hydroxylated monoclinic HfO2 (-111) facet with 2.3 terminal OH and 2.3 μ-OH groups per nm², C atom (bonded to 3 H and N; one of 4 alike) of intact adsorbed W(NtBu)2(NMe2)2, coverage = 0.57/nm2 by r2SCAN on r2SCAN+rVV10 geometries (remark: at best metastable, as a reacted form is lower) => Bader charge of C (ground state) 0.33 e, Bader charge of C (with the core hole, counting its charge) -0.78 e, adsorbate's gain of Bader electrons with the core hole (which overstates the charge transfer) 0.14, range of the initial-state C 1s shifts over the like atoms (highest less lowest) 0.28 eV